formula & symmetry & method & remark & bulk over shear modulus & longitudinal sound speed [km/s] & transverse sound speed [km/s] & mean sound speed [km/s] & Debye temperature [K] & minimum lattice thermal conductivity [W/(m K)] \\
\hline
Ac3NpP2N8 & P-3m1 & r²SCAN & - & 3.76 & 4.84 & 2.14 & 2.42 & 294 & 0.85 \\
monoclinic V$_2$Pd$_4$Pt$_3$ & C2/m, #12 & r²SCAN & metallic, and in good metals electrons carry most of the heat & 2.43 & 4.79 & 2.47 & 2.77 & 337 & 0.91 \\